DFT results

## KPbCO3F (space group P-6m2)
r2SCAN results
theoretical density: 4.62 g cm⁻³
energy relative to competing phases: 17 meV/atom
cohesive energy: 4.87 eV/atom

## Zr4CON2 (space group Pmmm)
PBE results
theoretical density: 7.04 g cm⁻³
energy relative to competing phases: 33 meV/atom
cohesive energy: 7.52 eV/atom
electronic density of states at the Fermi level N(E_F): 0.37 per eV per atom

## PbBa2I6 (space group Immm)
r²SCAN+rVV10 results
theoretical density: 5.15 g cm⁻³
energy relative to competing phases: 69 meV/atom
cohesive energy: 3.38 eV/atom

## WTiB2 (space group Amm2)
r2SCAN results
theoretical density: 10.27 g cm⁻³
energy relative to competing phases: 11 meV/atom
cohesive energy: 7.08 eV/atom
electronic density of states at the Fermi level N(E_F): 0.18 per eV per atom

## Li2NH (space group P21/m)
r2SCAN results
theoretical density: 1.51 g cm⁻³
energy relative to competing phases: 24 meV/atom
cohesive energy: 3.13 eV/atom
experiment: Li2NH (phase not stated): density = 1.48 g/cm³

## Bi2RuTi3Zr3 (space group P-62m)
r2SCAN results
theoretical density: 8.33 g cm⁻³
energy relative to competing phases: 76 meV/atom
cohesive energy: 5.06 eV/atom
electronic density of states at the Fermi level N(E_F): 0.66 per eV per atom

## clinopyroxene ZnCaGe2O6
r2SCAN results
theoretical density: 4.82 g cm⁻³
energy relative to competing phases: 10 meV/atom
cohesive energy: 4.99 eV/atom

## Ga2ZrLi (space group Fm-3m)
PBEsol results
theoretical density: 5.85 g cm⁻³
electronic density of states at the Fermi level N(E_F): 0.52 per eV per atom

## Y2PSe (space group R-3m)
r2SCAN results
theoretical density: 5.09 g cm⁻³
energy relative to competing phases: -21 meV/atom
cohesive energy: 5.59 eV/atom
electronic density of states at the Fermi level N(E_F): 0.33 per eV per atom

## GaAgCs2Cl6 (space group Fm-3m)
r²SCAN+rVV10 results
theoretical density: 4.13 g cm⁻³
energy relative to competing phases: 11 meV/atom
cohesive energy: 3.27 eV/atom

## BiOBr2 (space group C2/m)
r²SCAN+D4 results
theoretical density: 6.53 g cm⁻³
energy relative to competing phases: 23 meV/atom

## Bi5Cd2Li5 (space group P4mm)
r²SCAN+rVV10 results
theoretical density: 7.73 g cm⁻³
energy relative to competing phases: 73 meV/atom
cohesive energy: 2.25 eV/atom
electronic density of states at the Fermi level N(E_F): 0.31 per eV per atom

## Zr3CTe (space group Cmcm)
PBEsol results
theoretical density: 7.51 g cm⁻³
electronic density of states at the Fermi level N(E_F): 0.36 per eV per atom

## Mo2Ho2C3 (space group C2/m)
r2SCAN results
theoretical density: 9.03 g cm⁻³
energy relative to competing phases: 29 meV/atom
electronic density of states at the Fermi level N(E_F): 0.36 per eV per atom

## NbTiO2 (space group R-3m)
r2SCAN results
theoretical density: 6.08 g cm⁻³
energy relative to competing phases: 54 meV/atom
cohesive energy: 6.68 eV/atom
electronic density of states at the Fermi level N(E_F): 0.43 per eV per atom

## Pb2BO3F (space group R3)
r2SCAN results
theoretical density: 7.53 g cm⁻³
cohesive energy: 5.03 eV/atom